r2SCAN with HSE06 band edges gives magnesium on the copper site in Cu$_2$HgGeSe$_2$S$_2$ (C2) an ε(+1/0) − E$_v$ of 0.75 eV and a donor ionization energy (+1/0) of 0.01 eV.
r2SCAN+rVV10 with HSE06 band edges gives interstitial Se in orthorhombic BiSbSe3 (Pnma) (remark: further charges may be stable) an ε(0/−2) − E$_v$ of 1.19 eV and an E$_c$ − ε(0/−2) of 0.14 eV.